DFT results

According to r²SCAN+D3(BJ), monoclinic Hf2TiS4Se2 (Cm) (under biaxial strain of +0.5% in the (001) plane) has a V/N of 22 A^3/atom.
At the r2SCAN level, Ta6W5Ru (Immm) shows a V/N of 17 A^3/atom.
According to PBEsol, orthorhombic Mn2Fe2Pd3 (Imm2) (remark: doubtful) has a theoretical E_gap of 0.0 eV.
According to SevenNet-0 (machine-learned potential), rhombohedral MgTi3Fe4 (R-3m) has a C44 of 46.73 GPa, a Hill-averaged Poisson ratio of 0.395, a v_L (polycrystal) of 5.622 km/s, a speed of sound (shear waves, polycrystal) of 2.345 km/s and a Debye temperature Θ_D from the average sound velocity of 334.3 K.